Q: What does PBE give for Fe_Co⁰ in Fe4Co [I4/m] (25-atom cell)?
A: The near-Fermi-level density of states (DOS, window half-width ≈ 0.4 eV) is 0.751 states/eV per atom, the degree of spin polarisation around EF is 6.93 %, the total spin magnetic moment of the cell is 58.09 μB and the largest atomic spin magnetic moment is 2.532 μB.

Q: What does r2SCAN+rVV10 give for Mn_W in WNb2 [P-3m1] (under +1% of biaxial strain in the (0001) plane ({111} on the underlying cubic axes), 1 in 9)?
A: The near-Fermi-level density of states (DOS, window half-width ≈ 0.4 eV) is 0.815 states/eV per atom.

Q: What does optB86b-vdW give for LaCu3Ni2 [Cmmm]?
A: The near-Fermi-level density of states (DOS, window half-width ≈ 0.4 eV) is 0.480 states/eV per atom and the excess enthalpy over a mechanical mixture of P6/mmm LaNi5 and P6/mmm LaCu5 is -36.89 meV atom⁻¹.

Q: What does PBE give for As substituting for Ge (3-fold site) in Ge2SiC [P3m1] (1 in 18)?
A: The near-Fermi-level density of states (DOS, window half-width ≈ 0.4 eV) is 0.147 states/eV per atom.

Q: What does PBE+D3(BJ) give for Sb_Se (site 1 of 4) in TaWS2Se2 [P3m1] (1 in 12) (remark: doubtful: the average over energy may be far from the value at the Fermi level itself, and can even change the other way)?
A: The near-Fermi-level density of states (DOS, window half-width ≈ 0.4 eV) is 0.368 states/eV per atom.

Task: estimate the r2SCAN result for omega-tungsten diboride.
Answer: near-Fermi-level density of states (DOS, window half-width ≈ 0.4 eV) 0.259 states/eV per atom

Task: estimate the optB86b-vdW result for Cu_Co (next to 1 Co, 3 Mn and 4 Si) in Mn3Co3Si2 [R-3m] (16.7% Cu).
Answer: near-Fermi-level density of states (DOS, window half-width ≈ 0.4 eV) 1.066 states/eV per atom, degree of spin polarisation around EF -10.18 %, total spin magnetic moment of the cell 19.51 μB and largest atomic spin magnetic moment 2.825 μB

Q: What does vdW-DF give for Si_As in LaRhAs [I4_1md] (10% Si)?
A: The near-Fermi-level density of states (DOS, window half-width ≈ 0.4 eV) is 0.586 states/eV per atom.

Task: estimate the TPSS result for Cl_C (site 3 of 4) in TiHfCN [Pm] (25% Cl).
Answer: near-Fermi-level density of states (DOS, window half-width ≈ 0.4 eV) 0.367 states/eV per atom

Q: What does vdW-DF-cx give for C_N (next to 6 Nb) in TaNb3N4 [P-6m2] (1 in 16) (remark: doubtful)?
A: The near-Fermi-level density of states (DOS, window half-width ≈ 0.4 eV) is 0.178 states/eV per atom.

Q: What does PBEsol give for Cd_In in phi-AgIn2 (25% Cd)?
A: The near-Fermi-level density of states (DOS, window half-width ≈ 0.4 eV) is 0.384 states/eV per atom.

Q: What does PBEsol give for As_C (next to 4 Ta) in TaSiC2 [P3m1] (1 in 16)?
A: The near-Fermi-level density of states (DOS, window half-width ≈ 0.4 eV) is 0.277 states/eV per atom.

Task: estimate the PBEsol result for N substituting for O (next to 2 Ru) in Sr2TiRuO6 [P4/mmm] (16.7% N).
Answer: near-Fermi-level density of states (DOS, window half-width ≈ 0.4 eV) 0.272 states/eV per atom, degree of spin polarisation around EF -2.00 %, total spin magnetic moment of the cell 0.124 μB and largest atomic spin magnetic moment 0.082 μB

Q: What does rev-vdW-DF2 give for Hf substituting for Zr in Zr4Co7Ge6 [Im-3m] (1 in 8)?
A: The near-Fermi-level density of states (DOS, window half-width ≈ 0.4 eV) is 0.543 states/eV per atom.

Task: estimate the PBEsol result for Nb_Zr (site 1 of 2) in HfZr2N3 [P-3m1] (25% Nb).
Answer: near-Fermi-level density of states (DOS, window half-width ≈ 0.4 eV) 0.293 states/eV per atom

Task: estimate the rev-vdW-DF2 result for Nb6AlAs [Pm-3] (remark: doubtful).
Answer: near-Fermi-level density of states (DOS, window half-width ≈ 0.4 eV) 0.973 states/eV per atom

Q: What does r2SCAN give for V_As⁰ in pyrite-type palladium diarsenide (24-atom cell)?
A: The near-Fermi-level density of states (DOS, window half-width ≈ 0.4 eV) is 0.255 states/eV per atom.

Q: What does r2SCAN give for Ga_Si (site 1 of 8) in Si8C7Ge [Pm] (1 in 16)?
A: The near-Fermi-level density of states (DOS, window half-width ≈ 0.4 eV) is 0.014 states/eV per atom.

Q: What does PBE give for Cd3Ag3Sn2 [Pmm2]?
A: The near-Fermi-level density of states (DOS, window half-width ≈ 0.4 eV) is 0.337 states/eV per atom.

Q: What does PBEsol give for MnCoB [Fmmm]?
A: The near-Fermi-level density of states (DOS, window half-width ≈ 0.4 eV) is 0.924 states/eV per atom, the degree of spin polarisation around EF is 3.62 % and the largest atomic spin magnetic moment is 1.048 μB.

Task: estimate the AM05 result for a neutral W-on-Mo antisite in W7Mo [P-4m2] (32-atom cell).
Answer: near-Fermi-level density of states (DOS, window half-width ≈ 0.4 eV) 0.461 states/eV per atom

Task: estimate the PBE result for Si_i⁰ in BaPtSi3 [I4mm] (25-atom cell).
Answer: near-Fermi-level density of states (DOS, window half-width ≈ 0.4 eV) 0.304 states/eV per atom

Task: estimate the PBE result for Co3NiSi8 [I4/mmm].
Answer: near-Fermi-level density of states (DOS, window half-width ≈ 0.4 eV) 0.274 states/eV per atom

Q: What does rSCAN give for TiFe [R-3m]?
A: The near-Fermi-level density of states (DOS, window half-width ≈ 0.4 eV) is 0.266 states/eV per atom.

Task: estimate the revTPSS result for W_Ta in TaNbRu2 [P4/mmm] (under -0.8% of biaxial strain in the (001) plane, 25% W).
Answer: near-Fermi-level density of states (DOS, window half-width ≈ 0.4 eV) 0.845 states/eV per atom

Q: What does optB86b-vdW give for TiVCo2Si2 [Pmn21]?
A: The near-Fermi-level density of states (DOS, window half-width ≈ 0.4 eV) is 0.818 states/eV per atom.

Task: estimate the LDA result for MoSiC2 [P3m1].
Answer: near-Fermi-level density of states (DOS, window half-width ≈ 0.4 eV) 0.391 states/eV per atom

Q: What does GFN1-xTB (tight binding) give for a 2D sheet of TiS2 (titanium disulfide)?
A: The near-Fermi-level density of states (DOS, window half-width ≈ 0.4 eV) is 0.557 states/eV per atom.

Task: estimate the r2SCAN+SOC result for La4InSnGe4 [P4/m].
Answer: near-Fermi-level density of states (DOS, window half-width ≈ 0.4 eV) 0.440 states/eV per atom

Q: What does LDA give for Ti3PdSi4 [Pm]?
A: The near-Fermi-level density of states (DOS, window half-width ≈ 0.4 eV) is 0.637 states/eV per atom.

Task: estimate the optB88-vdW result for Hf3TiSi8 [C222].
Answer: near-Fermi-level density of states (DOS, window half-width ≈ 0.4 eV) 0.331 states/eV per atom

Task: estimate the r2SCAN result for HfTaZrN3 [P3m1].
Answer: near-Fermi-level density of states (DOS, window half-width ≈ 0.4 eV) 0.338 states/eV per atom